Computed values

BiSb3O8 (C2), +3% biaxial strain in the (001) plane / r²SCAN / ε(0) 22.3
intermetallic HfPdNi (I4mm) / optPBE-vdW / calculated band gap Eg 0.00 eV
anti-ThCr2Si2-type BiGd2O2, -2% biaxial strain in the (001) plane / CHGNet 0.3.0 (machine-learned potential) / energy difference ΔE with respect to the unstrained lattice 9.171 meV per atom / ⟨σ∥⟩ (tension positive) -3.510 GPa
Hf10PbSi (hafnium lead silicide) (C2/m) / PBEsol (remark: without LO-TO splitting) / highest Γ-point phonon frequency 222 cm^-1